Calculated properties

Task: estimate the r2SCAN result for monoclinic NaSr2IO6 (space group P2_1/c, No. 14) (600 K).
Answer: 50% quantile of the κL-weighted phonon frequency distribution for a 100 nm grain size 52 cm^-1 and 90% quantile of the κL-weighted phonon frequency distribution for a 100 nm grain size 239 cm^-1

Task: estimate the r2SCAN result for Sr3TbRhO6 (space group R-3c) (at 300 K).
Answer: 50% quantile of the κL-weighted phonon frequency distribution for a 100 nm grain size 81 cm^-1 and 90% quantile of the κL-weighted phonon frequency distribution for a 100 nm grain size 196 cm^-1